Ti3Cu2In3 in P-62m, no. 189 (+1.6% (0001) biaxial strain, out-of-plane dimension fixed) was studied in DFT (PBEsol), where its net spin moment equals 0.02 μB/atom.
NaLaIn2Cl6 in R3 was studied in DFT (PBEsol), where its C33 equals 14.77 GPa, its C44 equals 6.13 GPa, its Voigt-Reuss-Hill Poisson ratio ν_VRH equals 0.366, its longitudinal acoustic velocity (polycrystalline average) equals 2.612 km s⁻¹, its polycrystalline transverse sound velocity equals 1.200 km s⁻¹ and its θD from the mean sound velocity equals 128.5 K.